Calculated properties

With r2SCAN, we obtain for PtVHf<sub>2</sub>Si<sub>4</sub> [Pm] (uniaxial [100] strain of -1%) a lattice constant a of 5.030 Å, a lattice constant b of 3.622 Å, a lattice constant c of 6.993 Å, a density of 9.332 g/cm³, a mean distance to the nearest neighbour of 2.475 Å and a shortest distance from V to its first shell of neighbours of 2.523 Å. With PBEsol, we obtain for TiCrN<sub>2</sub> [P4/mmm] (uniaxial [001] strain of +2.4%) a lattice constant a of 2.929 Å, a lattice constant c of 4.231 Å, a density of 5.848 g/cm³, a mean distance to the nearest neighbour of 2.071 Å, a shortest distance from Ti to its first shell of neighbours of 2.071 Å and a longest distance from Ti to its first shell of neighbours of 2.116 Å.